DFT results

## Sn5GeSi4 (No. 160), ε_biax = -1% in the (11-20) plane
DFT-PBEsol results
atomic volume: 26.8 A^3/atom